Calculated properties

When a surface Ru atom (bonded to O and 9 Ru, and to Si of the adsorbate; 1.2 Å below the adsorbate-free surface's top heavy atom) beside intact adsorbed Si2Cl6 on Ru(0001) surface with a 1/4 ML p(2×2) oxygen adlayer in hcp hollow sites (adsorbed at a surface density of 0.99 × 10¹⁴ per cm²) is calculated with RPBE ΔSCF on r2SCAN+rVV10 geometries (remark: its lab check passed, but had no case like this; at best metastable, as a reacted form is lower), the core-level Ru 3d5/2 binding energy (from the Fermi level, calibrated to one measured line) is 279.85 eV and the core-level Ru 3d5/2 binding-energy shift (relative to the substrate's own line) is -0.15 eV.